Simulation summary

With r2SCAN+rVV10, we obtain for the HgIn4Te3(100) surface [C2/m, no. 12] a surface energy of 0.3 J/m2.
With r2SCAN+rVV10, we obtain for the GeO3Ti(0001) surface [R-3, no. 148] a surface energy of 0.1 J/m2.